DFT results

compound, functional, remark, energy barrier for migration of the pair formed by W on a Ru site and a Ru vacancy [eV]
W diffusion in bulk hcp Ru, RPBE, the same calculation in r2SCAN missed its lab check, 2.26